Crystal	Functional	Remark	E_a from the adsorbed reactant [eV]
splitting of surface-bound SiClCH₃ into surface-bound SiCH₃ and one chlorine adatom on the molybdenum/silicon-terminated (110) face of tetragonal MoSi₂	rev-vdW-DF2	this method missed its lab check	0.01